Calculations on Y substituting for Hf complexed with C substituting for O in o-HfO2 in #29 (lowest-energy structure taken separately for each charge) with HSE06 (remark: the supercell may bias an open shell's anisotropy; a charge isn't stable at this strain; not checked against measurements) yield an E_form(ε_biax = -2%) − E_form(ε_biax = 0), (001) plane, q = 0 of 774 meV and a ΔEf (q = 0) at -1% strain under uniaxial stress along [100] of 133 meV.
Calculations on a freestanding Hf0.5Zr0.5O2 membrane with (100) faces and 8 cation layers, derived from the tetragonal P42/nmc polymorph ((hkl) relative to a 3.6 Å × 3.6 Å × 5.2 Å cell, planes alternately Hf and Zr, 3 O → 2 N, 1 times per face per 37 Å² cell) with HSE06 on r²SCAN+rVV10 geometries (remark: not checked against measurements; it may have no barrier to the lower form; only metastable; the k-mesh can miss a band edge) yield a χ (from bulk CBM, face with higher E_vac) of 1.14 eV and an E_vac − E_CBM(bulk) at the face with the lower vacuum level of 0.90 eV.